Simulation summary

According to HSE06+D3(BJ), N substituting for S in ZrSn2SSe5 (Cm) (25% N) (remark: doubtful: the k-mesh, or the interpolation on it, may be too coarse) has a calculated maximum gap around the Fermi energy of 0.506 eV. At the AM05 level, Cu6ZnGa (P-6m2) shows a N(E) within ~0.4 eV of E_F of 0.285 states/eV per atom.